{"formula": "RbBiCu2F8", "sg": "I422", "xc": "r²SCAN", "net spin moment [μB/atom]": 0.0}
{"formula": "ScBe2Si2", "sg": "P-3m1", "xc": "r²SCAN", "E_form [eV per atom]": -0.2}
{"formula": "ArFe2F6", "sg": "Fd-3m", "xc": "r2SCAN+rVV10", "volume per atom [Å³/atom]": 15}
{"formula": "NaHg3O3Cl", "sg": "R-3", "xc": "r2SCAN+rVV10", "volume per atom [Å³/atom]": 19}
{"formula": "ZrGeTe", "sg": "Pnma", "xc": "r²SCAN", "E_form [eV per atom]": -0.8}
{"formula": "In6SCl4", "sg": "P4/mnc", "xc": "r2SCAN+rVV10", "E_form [eV per atom]": -0.8}
{"formula": "NH3Br", "sg": "Cm", "xc": "HSE", "computed energy band gap [eV]": 4.7}
{"formula": "Li2CdGe", "sg": "Pmmn", "xc": "r²SCAN", "mass density [g/cc]": 4.94, "E_compound − E_competing phases [meV/atom]": 46, "cohesive energy E_c [eV per atom]": 2.31, "N(E_F) [per eV per atom]": 0.22}
{"formula": "Zr2AsSe2", "sg": "R-3m", "xc": "r2SCAN+rVV10", "mass density [g/cc]": 5.92, "E_compound − E_competing phases [meV/atom]": 19, "cohesive energy E_c [eV per atom]": 5.55, "N(E_F) [per eV per atom]": 0.35}
{"formula": "LiLa4NiO8", "sg": "Cmmm", "xc": "r2SCAN+U", "net spin moment [μB/atom]": 0.0}
{"formula": "LiCuSe", "sg": "Pnma", "xc": "HSE", "computed min. direct gap [eV]": 2.10}
{"formula": "K2P3", "sg": "Fddd", "xc": "evGW0", "computed energy band gap [eV]": 2.5}